Calculated properties

compound  symmetry  case  theory  remark  result  measured
zincblende GaAs  F-43m  Cu–Si complex (Cu(Ga)–Si(Ga)), lowest-energy structure taken separately for each charge  HSE06  -  acceptor ionization energy (-/0) 0.28 eV; pressure dependence of the (0/-1) level above EV, d(ET − EV)/dP 0 meV/GPa; ∂(E_CBM − ε(0/-1))/∂P 117 meV/GPa  -
Cl on N's site beside Cl on N's site in free-standing monolayer h-BN  -  -  rev-vdW-DF2  the same atoms are lower as another defect; an unsure charge correction; such values missed their lab check  (+/2+) CTL above the VBM -1.06 eV; (+2/+1) transition level referenced to vacuum -7.03 eV; (2-/-) CTL above the VBM 5.40 eV; (-1/-2) transition level referenced to vacuum -0.57 eV  -
ordered Mg0.75Cd0.25Te  P-43m  substitutional Sb impurity at the Mg site (Sb(Mg)), ordered phase of the alloy  G0W0 from r²SCAN + r²SCAN+rVV10 relaxation energies  spin-orbit coupling matters here, and is left out; the host's gap may be too narrow; not converged with the cell's size; not checked against measurements  (0/+) CTL above the VBM 2.07 eV; acceptor ionization energy (-/0) 2.54 eV  -
in-plane Cl_Se + V_Se pair in a suspended 2H-MoSe2 monolayer  -  -  rev-vdW-DF2  such values missed their lab check  (0/+) CTL above the VBM 0.53 eV; donor ionization energy (0/+) 0.97 eV; (+1/0) transition level referenced to vacuum -5.01 eV; acceptor ionization energy (-/0) 1.48 eV; (-/0) CTL below the CBM 0.02 eV; (0/-1) transition level referenced to vacuum -4.06 eV  -
neighbouring pair of C_Se substitutions in the same Se sublayer of a free-standing 2H-WSe2 monolayer  -  -  rev-vdW-DF2  such values missed their lab check  acceptor ionization energy (-/0) 0.99 eV; (-/0) CTL below the CBM 0.60 eV; (0/-1) transition level referenced to vacuum -4.32 eV; (2-/-) CTL above the VBM 1.90 eV; (2-/-) CTL below the CBM -0.30 eV; (-1/-2) transition level referenced to vacuum -3.42 eV  -
ordered In0.5Al0.5P  P-4m2  substitutional C impurity at the In site (C(In))  HSE06  a charge may not be stable; this method missed its lab check  (0/+) CTL above the VBM 1.40 eV; donor ionization energy (0/+) 0.87 eV; acceptor ionization energy (-/0) 1.51 eV; (-/0) CTL below the CBM 0.76 eV  -
zincblende ZnS  F-43m  substitutional Ni impurity at the Zn site (Ni(Zn)), N↑ − N↓ equivalent to 2 μB at q = 0 and 1 μB at q = -1  DD-r²SCAN  -  acceptor ionization energy (-/0) 2.78 eV; (-/0) CTL below the CBM 1.15 eV  ZnS (phase not stated): defect level above the valence band 2.48 eV (for Ni, single acceptor (0/-))
wurtzite BeO  -  substitutional Re impurity at the Be site (Re(Be))  HSE06  spin-orbit coupling matters here, and is left out; less sure for a partly filled d or f shell; a charge may not be stable; the carriers may be the host's own; the host's gap may be too narrow  (3+/4+) CTL above the VBM 0.23 eV; (3+/4+) CTL below the CBM 9.33 eV  -
bixbyite In2O3  Ia-3  Hf on In's site next to a vacancy of O, on the In site with 6 O neighbours at a mean 2.19 Å, net spin 1 μB at charge +2 and 0 μB at charge +1  DD-r²SCAN  the pair isn't bound at some charges  (+/2+) CTL above the VBM 2.92 eV; (+/2+) CTL below the CBM 0.60 eV  -
HfZrO4  P21  interstitial Fe, an ordered alloy  DD-RSH-CAM  a lower state may be missing; less sure for a partly filled d or f shell; this method missed its lab check  (3+/4+) CTL above the VBM 0.60 eV; (3+/4+) CTL below the CBM 6.13 eV; (2+/3+) CTL above the VBM 3.24 eV; (2+/3+) CTL below the CBM 3.48 eV; (+/2+) CTL above the VBM 4.70 eV; (+/2+) CTL below the CBM 2.02 eV  -
monoclinic ZrO2  P2_1/c  substitutional Sc impurity at the Zr site (Sc(Zr)), N↑ − N↓ equivalent to 1 μB at q = 0 and 0 μB at q = -1  r2SCAN  the same atoms are lower as another defect; depends on the cell's size; the host itself traps this carrier about as well; this method missed its lab check  acceptor ionization energy (-/0) 0.08 eV; (-/0) CTL below the CBM 4.07 eV  -
TiZrPb2O6  R3m  substitutional Ru impurity at the Zr site (Ru(Zr))  DD-RSH-CAM  less sure for a partly filled d or f shell  (+/2+) CTL above the VBM 0.41 eV; (+/2+) CTL below the CBM 4.00 eV; (0/+) CTL above the VBM 1.74 eV; donor ionization energy (0/+) 2.68 eV; acceptor ionization energy (-/0) 2.23 eV; (-/0) CTL below the CBM 2.18 eV  -
ZnTe  F-43m  substitutional Fe impurity at the Zn site (Fe(Zn)), N↑ − N↓ equivalent to 4 μB at q = 0 and 3 μB at q = -1  r2SCAN  this method missed its lab check  acceptor ionization energy (-/0) 1.30 eV; (-/0) CTL below the CBM 0.50 eV  -
4H-SiC  P6_3mc  Si-on-C antisite defect next to a substitutional vanadium impurity at the Si site, lowest-energy structure taken separately for each charge  HSE06  not checked against measurements  acceptor ionization energy (-/0) 2.23 eV; pressure dependence of the (0/-1) level above EV, d(ET − EV)/dP 11 meV/GPa; ∂(E_CBM − ε(0/-1))/∂P -9 meV/GPa  -
orthorhombic Sb2Se3  Pnma  P interstitial (P(i))  r²SCAN+rVV10 with HSE06 band edges  a lower state may be missing  (-/3+) CTL above the VBM 0.71 eV; (-/3+) CTL below the CBM 0.70 eV  -
ZnGaInO4  P2/m  F–F complex (F(O)–F(i)), cation-ordered structure, O site coordinated by 2 Ga + 2 Zn, average distance 1.99 Å, total magnetic moment 2 μB for q = +2 and 1 μB for q = +1, metastable configuration for q = +1  DD-r²SCAN  -  (+/2+) CTL above the VBM 0.77 eV; (+/2+) CTL below the CBM 3.31 eV  -
rutile SnO2  -  Re on Sn's site, net spin 0 μB at charge +3 and 1 μB at charge +2  DD-r²SCAN  -  (2+/3+) CTL above the VBM 0.80 eV; (2+/3+) CTL below the CBM 3.19 eV  -
ordered Ga0.125Al0.875N  Cm  substitutional Ba impurity at the Al site (Ba(Al)), ordered compound, not a random alloy, Wyckoff site 2a, 4 × N at d_avg = 1.90 Å  HSE06  a lower state may be missing; the host's gap may be too narrow; not checked against measurements  (+/2+) CTL above the VBM 0.48 eV; (+/2+) CTL below the CBM 4.74 eV; (0/+) CTL above the VBM 0.74 eV; donor ionization energy (0/+) 4.49 eV; acceptor ionization energy (-/0) 1.57 eV; (-/0) CTL below the CBM 3.65 eV  -
SnZn2O4  P4_122  substitutional Pt impurity at the Sn site (Pt(Sn))  G0W0 from r²SCAN + r²SCAN relaxation energies  spin-orbit coupling matters here, and is left out; less sure for a partly filled d or f shell; the carriers may be the host's own; a charge may not be stable; the host's gap may be too narrow; not converged with the cell's size; not checked against measurements  (0/+) CTL above the VBM 0.83 eV  -
monoclinic HfO2  -  Si–Ti complex (Si(Hf)–Ti(Hf)), lowest-energy structure taken separately for each charge  HSE06  its two charges lie on unlike sites or axes; not checked against measurements  acceptor ionization energy (-/0) 3.67 eV; pressure dependence of the (0/-1) level above EV, d(ET − EV)/dP 26 meV/GPa; ∂(E_CBM − ε(0/-1))/∂P -25 meV/GPa  -
rhombohedral TiBaO3  R3m  substitutional Ru impurity at the Ba site (Ru(Ba))  HSE06  not converged with the cell's size; less sure for a partly filled d or f shell; the carriers may be the host's own; a charge may not be stable; the host's gap is unsure  (3-/-) CTL above the VBM 3.78 eV; (3-/-) CTL below the CBM 0.38 eV  -
ordered In0.25Al0.75As  P-43m  Co interstitial (Co(i)), ordered phase of the alloy  r²SCAN with HSE06 band edges  a lower state may be missing; less sure for a partly filled d or f shell; a charge may not be stable  (+/2+) CTL above the VBM 0.07 eV; (+/2+) CTL below the CBM 2.08 eV  -
C  Fd-3m  S–C complex (S(C)–C(i)), lowest-energy structure taken separately for each charge  HSE06  -  (+/2+) CTL above the VBM 0.49 eV; pressure dependence of the (+2/+1) level above EV, d(ET − EV)/dP 0 meV/GPa; ∂(E_CBM − ε(+2/+1))/∂P 5 meV/GPa  -
rutile GeO2  P42/mnm  interstitial Mo  HSE06  a lower state may be missing; less sure for a partly filled d or f shell; the host's gap may be too narrow; this method missed its lab check  (4+/5+) CTL above the VBM 1.21 eV; (4+/5+) CTL below the CBM 2.56 eV  -